First-principles data

At the HSE06 level, interstitial O near the interface of monoclinic HfO2(001) on amorphous SiO2 (6.3 Å into the monoclinic HfO2 from interface 1, bonded to 3 Hf + 1 O at charge +2, bonded to 3 Hf at charge -2) (remark: one site in one model; this method missed its lab check) shows a defect level (+2/0) measured from the valence band edge of monoclinic HfO$_2$ of 1.45 eV, a (+2/0) CTL below the CBM of m-HfO$_2$ of 4.23 eV, a trap energy E$_T$ − E$_V$ for the +2/0 transition, with respect to the a-SiO$_2$ valence band of 2.02 eV and an energy from the +2/0 transition level up to the amorphous SiO$_2$ CBM of 5.45 eV.